We ran ωB97M-V//ωB97X-D3(BJ) on the gas-phase dissociation Ru(allyl)I(CO)2⁻ → RuI(CO)2 + allyl⁻ (remark: not checked against measurements) and found that its dissociation energy (T = 0 K) is 4.04 eV.